Crystal; Space group; Method; Lightness (L*); CIE a*; CIELAB b* (+ yellow, − blue); C* value in CIELAB color space
titanium niobium arsenide (TiNbAs); Pnma, orthorhombic; r2SCAN meta-GGA; 79; 0.00; 4; 4
Ce2CoIn8 intermetallic; P4/mmm, tetragonal; r2SCAN meta-GGA; 83; 1; 3; 3
hafnium nickel silicide (HfNi15Si4); P4/mmm, tetragonal; r2SCAN meta-GGA; 84; -1; 9; 9
SnIr2RhMg2Y3; Amm2, orthorhombic; r2SCAN meta-GGA; 77; 2; -5; 5
Hf2FeAu intermetallic; P4/mmm, tetragonal; r2SCAN meta-GGA; 73; 1; -2; 3
lanthanum platinum silicide (La3Pt5Si); Imma, orthorhombic; r2SCAN meta-GGA; 76; 0.00; 2; 2
barium yttrium selenide (Ba2Y3Se6); C2/m, monoclinic; r2SCAN+rVV10; 46; 0.00; -9; 9
IST (In3SbTe2); Immm, orthorhombic; r2SCAN+rVV10; 80; -4; -5; 6
magnesium zinc silicide (MgZnSi); Pnma, orthorhombic; r2SCAN meta-GGA; 81; 0.00; -7; 7
CaAu2ZnGa intermetallic; I-4m2, tetragonal; r2SCAN meta-GGA; 89; 1; 5; 5
La3NiIr2Zn3 intermetallic; P-62m, hexagonal; r2SCAN meta-GGA; 80; 2; 0.00; 2
Sr2EuAs2O8; R-3m, rhombohedral; r2SCAN meta-GGA; 38; -2; 0.00; 2
Ni9IrZn2 intermetallic; P4/mmm, tetragonal; r2SCAN meta-GGA; 86; 0.00; 4; 4
ScTiIr2; P4/mmm; r2SCAN meta-GGA; 74; 2; 0.00; 2
Y3Zn7Ga4 intermetallic; C2/m, monoclinic; r2SCAN meta-GGA; 81; 1; 2; 2
CaPd2Zn3; Cmcm; r2SCAN meta-GGA; 82; 1; 5; 5